First-principles data

According to GGA-PBE, CoSe (P63/mmc) has a density of states within about 0.4 eV of the Fermi level of 0.910 states/eV per atom.